Computed values

- MgSc4Al5 (P4/mmm), (110) surface, 8.9 Å film: LDA average DOS within approximately ±0.2 eV of the Fermi level 0.782 states/eV per atom
- MoZn3 (P63/mmc), (0001) surface, 6.6 Å film: r²SCAN avg. NN distance r_NN 2.618 Å, distance between the top and bottom atomic planes of the slab 4.630 Å, smallest interatomic separation 2.570 Å
- PdSnSe2 (R-3m): PET-OMat-S (machine-learned potential) G_Hill 25.02 GPa, Young's modulus (Voigt–Reuss–Hill average) 66.56 GPa, stiffness matrix element C11 101.3 GPa, stiffness matrix element C12 53.91 GPa, stiffness matrix element C13 51.95 GPa, stiffness matrix element C33 76.44 GPa
- Te₆Se₁₇IO₆ (P1, no. 1): PBEsol lattice parameter a 7.657 Å, cell parameter along the b axis 10.19 Å, unit-cell parameter c 10.34 Å